First-principles data

AM05 predicts that Zr4VWN6 (C2/m) (remark: not the ground state; doubtful: it includes the strain energy of another functional's geometry) has a formation energy referenced to the Immm phases of Zr$_2$VN$_3$ and Zr$_2$WN$_3$ of -11.16 meV atom⁻¹.